{"formula": "InGaZnO4 quenched into the amorphous state at 270 K ps⁻¹", "case": "Zn atom (neighbours O at 1.89, 1.92, 2.15 and 2.38 Å; nearest metal Zn at 3.03 Å; 1.73 Å from the defect) at an O vacancy (charge +2; the missing O was bonded to 1 In, 1 Ga and 1 Zn; nearest metals Zn at 1.7 Å, In at 2.1 Å, Ga at 2.9 Å, Zn at 3.2 Å and Zn at 3.5 Å)", "xc": "HSE06 on r2SCAN geometries", "remark": "such values missed their lab check; a learned potential made the glass; includes a lasting rearrangement of the glass", "⁶⁷Zn quadrupolar coupling constant C_Q [MHz]": -39.2, "EFG tensor asymmetry": 0.68}